Simulation summary

crystal; system; theory; remark; thermodynamic transition level ε(+2/+1) relative to the valence band maximum of amorphous InGa3Zn2O8 [eV]; thermodynamic transition level ε(+1/-1) relative to the valence band maximum of amorphous InGa3Zn2O8 [eV]
N_O point defect close to the interface of amorphous HfO2 on amorphous InGa3Zn2O8; z = 0.6 Å into a-InGa3Zn2O8 (z = 0 at interface 1), bonding neighbors: 1 Ga, 1 Hf, 1 Zn; TASK; "one site in one model; the glass itself may hold the carrier; includes a wider rearrangement of the stack; not converged with the cell's size; the same calculation in HSE06 missed its lab check"; 1.97; 1.78